DFT results

Task: estimate the HSE06 result for Ni2CuBi4 (space group P21/m).
Answer: average DOS within approximately ±0.4 eV of the Fermi level 0.291 states/eV per atom

Q: What does HSE06 give for a neutral Co-on-Al antisite (12-fold site) in HfCoAl5 (space group P4/mmm) (28-atom cell)?
A: The average DOS within approximately ±0.4 eV of the Fermi level is 0.242 states/eV per atom.

Q: What does r²SCAN give for a neutral Ba-site vacancy (V(Ba)) (next to 3 I, 1 Pd and 2 Se) in Ba4 I2 Pd1 Se1 (space group P2/m, #10) (supercell of 32 atoms)?
A: The average DOS within approximately ±0.4 eV of the Fermi level is 0.581 states/eV per atom.

Task: estimate the HSE06 result for Sr2RuRhSi2 (space group P-4m2).
Answer: average DOS within approximately ±0.4 eV of the Fermi level 0.427 states/eV per atom